Task: estimate the HSE06-D3(BJ)//r2SCAN+rVV10 with a CCSD(T) cluster correction result for the reaction SiH2Cl2(g) + H* → SiH2Cl* + HCl(g) (exchange with a surface group; the two bonds swap partners) at a surface C atom on (0001̄)-oriented 4H-SiC with its surface capped by H atoms (slab area 0.98 nm² per cell) (remark: not checked against measurements).
Answer: ΔE_ads of the pre-reaction complex (negative when bound) -0.37 eV, reaction energy after byproduct desorption, relative to the separated reactants 0.30 eV, ΔE (separated reactants → adsorbed products, before desorption) 0.04 eV and ΔE_des (gaseous product) 0.27 eV

Task: estimate the B2GP-PLYP-D3(BJ)//ωB97X-D3(BJ) result for the gas-phase dissociative electron attachment e⁻ + GeCl3(NHtBu) → GeCl3 + NHtBu⁻ (remark: not checked against measurements).
Answer: thermodynamic threshold energy at 0 K 2.73 eV

Task: estimate the rev-vdW-DF2 result for the reaction Ti(CH3)Cl3* → Ti(CH2)Cl3* + H* on Si-terminated C54-TiSi2(111) (remark: this method missed its lab check).
Answer: transition-state energy relative to the adsorbed reactant 0.97 eV and apparent activation energy relative to the gas-phase reactant -0.13 eV

Q: What does r2SCAN+rVV10 give for P42/nmc tetragonal ZrO₂:(Sc,F), Sc on 12.5% of cation sites, F on 6.25% of anion sites (σ = 0, single SQS configuration, Zr₂₈Sc₄O₆₀F₄)?
A: The average QTAIM atomic charge of Sc is 2.14 e, the average QTAIM atomic charge of Zr is 2.70 e, the average QTAIM atomic charge of O is -1.35 e and the average QTAIM atomic charge of F is -0.82 e.

Q: What does PBEsol at r2SCAN's lattice give for the Al_In–C_O center in bixbyite In₂O₃ (Ia3̄) (charge +4, C1 symmetry, local vibrational mode: the 3rd highest of 7 found about its light atoms) (remark: its lab check passed, but had no case like this; further local modes may be missing)?
A: The harmonic frequency is 792 1/cm.

Q: What does ωB97X-D3(BJ) give for gaseous MoH2F⁺ (quintet, rearranged, cation of: fluorodihydridomolybdenum)?
A: The Hirshfeld charge of the molybdenum atom is 1.07 e, the partial charge per H atom (Hirshfeld) is 0.08 e, the Hirshfeld charge of the fluorine atom is -0.23 e, the integrated spin density on the Mo atom (Hirshfeld partitioning) is 3.73, the spin population (Hirshfeld) of each hydrogen atom is 0.05 and the integrated spin density on the F atom (Hirshfeld partitioning) is 0.17.

Task: estimate the DFT (r2SCAN) result for an O atom (bonded to 1 In and 2 Ga; 2.76 Å from the defect) at interstitial H (charge -1; as a hydroxyl; nearest metals Zn at 2.7 Å, In at 2.7 Å, Ga at 3.0 Å, Ga at 3.1 Å and In at 3.2 Å) in a-InGaZnO₄ at a low density of 5.24 g/cm³ (remark: not checked against measurements; a learned potential made the glass; metals trap two of the electrons, and in HSE06 such forms are almost never as stable as charge +1; includes a lasting rearrangement of the glass; without the cell's charged background, about 0.2 eV higher per unit of positive charge; with the core hole its sign may differ).
Answer: O 1s binding energy shift in the initial-state approximation, relative to the O mean in the pristine film -0.22 eV and initial-state ΔBE(O 1s) vs. the same atom without the defect -0.17 eV

Q: What does DFT (r2SCAN) give for the point defect Os_Si in β-Si₃N₄ (P6₃/m) (spin state with total moment 0 μB for defect charge 0 and 1 μB for defect charge -1) (remark: this method missed its lab check)?
A: The transition level ε(1-/0) measured from the VBM is 2.90 eV and the transition level ε(1-/0) measured down from the CBM is 2.09 eV.